We ran SCAN+rVV10 on AlGaN2 (space group #166) (uniaxial strain ∥ [0001]: +1.5%) and found that its calculated lowest direct band-gap energy E_dir is 2.990 eV.
When Sr6PbO8 (space group Fm-3m) is calculated with DFT (PBEsol) (remark: doubtful), the harmonic mean of the directional hole effective masses is 4.675 m0.
We ran DFT (PBEsol) on MgPd2Pt2 (space group #71) and found that its volume per atom is 14.9 A^3/atom.
When PtPdRb4H4 (space group #65) is calculated with DFT (r2SCAN), the harmonic mean of the directional hole effective masses is 0.697 m0.
When BiGa2Rh4Nb4Sb (space group #82) is calculated with MACE-MPA-0 (machine-learned potential), the bulk modulus is 160 GPa.
When CdSr2O3 (space group #139) (under 8 GPa) is calculated with DFT (LDA), the volume per atom is 14.2 A^3/atom.
We ran DFT (r2SCAN) on GaAgZn2Ba (space group #107) and found that its volume per atom is 22.6 A^3/atom.
We ran DFT (PBEsol) on monoclinic BiBa2SbO6 (uniaxial strain ∥ [100]: +1%) and found that its E_strain is 0.768 meV/atom and its uniaxial tensile stress (negative in compression) is 1.578 GPa.
When Cd4HgS2Se3 (space group #160) is calculated with PET-OMat-S (machine-learned potential), the elastic constant C44 is 13.24 GPa, the Voigt-Reuss-Hill Poisson ratio ν_VRH is 0.351, the longitudinal sound velocity vl (polycrystalline) is 3.483 km s⁻¹, the isotropic aggregate VS is 1.668 km s⁻¹ and the Debye temperature ΘD from the average sound velocity is 182.7 K.
We ran PET-MAD-S 1.6 (machine-learned potential) on Rb2LuScS4 (space group P-3m1) and found that its frequency of the lowest Γ-point optical mode (negative values denote imaginary frequencies) is 43.58 cm^-1.
We ran DFT (PBEsol) on HgCdZn2Se4 (space group Pmm2) and found that its calculated lowest direct band-gap energy E_dir is 0.252 eV.
When Ir3Mn (space group #123) is calculated with DFT (r2SCAN) (remark: not the ground state), the electronic density of states near the Fermi level (within about 0.4 eV) is 0.932 states/eV per atom, the frequency of the highest optical mode at Γ in the computed cell is 245.2 cm^-1 and the max. atomic spin moment ms is 3.465 μ_B.